Task: estimate the r2SCAN result for trigonal Cm3O [P-3m1].
Answer: density 11.49 g/cc, atomization energy per atom 4.92 eV/atom and DOS at the Fermi level 0.693 per eV per atom

Task: estimate the r2SCAN+D4 result for rhombohedral Hf2N3H2 [R-3m].
Answer: elastic shear modulus 67 GPa and Young's modulus E 162 GPa

Task: estimate the r2SCAN result for monoclinic AgCuU2V2O12 [P21/c].
Answer: density 5.11 g/cc, decomposition energy (negative if stable) 34 meV per atom and atomization energy per atom 5.87 eV/atom

Q: What does HSE06 give for trigonal Rb2TlPt3Ir3B7N7Te12 [P3]?
A: The calculated minimum direct energy gap is 0.56 eV.

Task: estimate the r2SCAN result for tetragonal PtBe12 [I4/mmm].
Answer: elastic shear modulus 81 GPa and Young's modulus E 203 GPa

Q: What does r2SCAN give for monoclinic CsSc2Zr2N5 [P21/m]?
A: The density is 5.08 g/cc, the decomposition energy (negative if stable) is 34 meV per atom and the atomization energy per atom is 6.11 eV/atom.

Task: estimate the r2SCAN+rVV10 result for trigonal GaTaW8Se3S15 [P3m1].
Answer: elastic shear modulus 25 GPa and Young's modulus E 63 GPa

Q: What does r2SCAN+D4 give for the (40-3) facet of monoclinic Nb2PtTe6 [C2/m]?
A: The vacuum work function is 4.88 eV.